When a substitutional boron impurity at the carbon site in 4H-silicon carbide (P63mc, No. 186) (4H structure, spin-1 center with net charge +1, k site of the C sublattice, roughly Cs symmetry) is calculated with DD-PBE0 on HSE06 geometries (remark: the ground state is unsure), the total spin population on the B atoms is 0.52 electrons, the total spin population on the C atoms is 1.13 electrons and the total spin population on the Si atoms is 0.34 electrons.

We ran HSE on a substitutional carbon impurity at the boron site in h-boron nitride (expt. lattice, charge state 0, total spin 1/2, point group ≈ C3v) and found that its total spin population on the B atoms is 0.28 electrons, its total spin population on the C atoms is 0.56 electrons and its total spin population on the N atoms is 0.16 electrons.

We ran HSE on B on Si's site next to Zn on Si's site in diamond cubic Si (Fd-3m) (charge 0, spin 1/2, about Cs symmetry) (remark: the ground state is unsure; probably depends on the cell's size) and found that its total spin population on the B atoms is 0.01 electrons, its total spin population on the Si atoms is 0.87 electrons and its total spin population on the Zn atoms is 0.12 electrons.

We ran DD-PBE0 on HSE06 geometries on B on Si's site next to Sn on Si's site in alpha-quartz SiO2 (P3221) (charge 0, spin 1/2, about C1 symmetry) and found that its total spin population on the B atoms is -0.02 electrons, its total spin population on the O atoms is 1.02 electrons, its total spin population on the Si atoms is 0.00 electrons and its total spin population on the Sn atoms is 0.00 electrons.